First-principles data

Tetrakis(dimethylamido)hafnium adsorbed on a full inhibitor layer of iodoethane (bound by EtI → C2H4* + I* + ½ H2; 2.5 per nm²), less one molecule per cell, on pristine Ru(0001) (1.57 nm² cell) was studied in r2SCAN+rVV10 (remark: not checked against measurements; the inhibitors move aside, over an unknown barrier), where its molecular adsorption energy (negative if bound) equals -1.28 eV.
Within r2SCAN + T-matrix and Boltzmann transport, Ru on Al's site in alpha-Al2O3 (R-3c) (charge -1, no free-carrier scattering, 1e20 defects/cm³, averaged over directions) (remark: this method missed its lab check on dopants that give free carriers; the defect's scattering is probably a little low) is found to have a lattice thermal conductivity (T = 300 K, boundary mean free path Λb = 20 nm) of 10.9 W/mK, a lattice thermal conductivity (T = 300 K, boundary mean free path Λb = 100 nm) of 16.8 W/mK and a lattice thermal conductivity (T = 300 K, boundary mean free path Λb = 1000 nm) of 24.4 W/mK.